Computed values

Calculations on Al2 Cu2 Hg1 S5 [P1, no. 1] (Cm-type order, 37% pairs of dissimilar atoms) with revPBE0 (remark: doubtful: it includes the strain energy of another functional's geometry) yield an energy relative to the Cm ordering with 68% unlike pairs of 114.0 meV/atom.